Simulation summary

We ran transition-state theory with Eckart tunneling on PW6B95-D3(BJ)//ωB97X-D3(BJ) on the gas-phase protolysis TiH(CH3)Cp2 + H2 → TiH2Cp2 + CH4 (remark: the same calculation in ωB97M-V missed its lab check on rates; part of the path wasn't followed, so the barrier may be higher) and found that its log10 of the rate constant in cm³ molecule⁻¹ s⁻¹ (100 °C, high-pressure limit) is -18.6, its log10 of the rate constant in cm³ molecule⁻¹ s⁻¹ (200 °C, high-pressure limit) is -17.6, its log10 of the rate constant in cm³ molecule⁻¹ s⁻¹ (300 °C, high-pressure limit) is -16.9 and its log10 of the rate constant in cm³ molecule⁻¹ s⁻¹ (400 °C, high-pressure limit) is -16.4.

We ran transition-state theory with Eckart tunneling on r2SCAN-D4//ωB97X-D3(BJ) on the gas-phase protolysis NiCl2 + HI → NiClI + HCl (remark: the same calculation in ωB97M-V missed its lab check on rates; overstated, as the saddle lies below the reactants) and found that its log10 of the rate constant in cm³ molecule⁻¹ s⁻¹ (100 °C, high-pressure limit) is -9.6, its log10 of the rate constant in cm³ molecule⁻¹ s⁻¹ (200 °C, high-pressure limit) is -9.5, its log10 of the rate constant in cm³ molecule⁻¹ s⁻¹ (300 °C, high-pressure limit) is -9.5 and its log10 of the rate constant in cm³ molecule⁻¹ s⁻¹ (400 °C, high-pressure limit) is -9.5.